Simulation summary

PET-OMat-S (machine-learned potential) gives Hf2TiGeSi4 (Pm) (uniaxial strain ∥ [010]: +2.4%) a volume of 17.0 Å³ per atom.